First-principles data

A gadolinium atom occupying a bismuth lattice site in paraguanajuatite (bismuth selenide) was studied in DD-RSH-CAM, where its nearest-neighbour Gd–Se distance, charge state 0 equals 2.88 Å and its Gd off-site displacement, q = 0 equals 0.11 Å.